| Crystal | Symmetry | Functional | Hole eff. mass (ab plane) [m0] | c-axis hole effective mass [m0] |
|---|---|---|---|---|
| Sr3YRhO6 | R-3c | DFT (r2SCAN) | 5.0 | 6.2 |